Q: What does r2SCAN+D3(BJ) give for Cd2MgTe3 (Cmc21) (-1.5% uniaxial strain along [001])?
A: The atomic volume is 33.9 A^3/atom.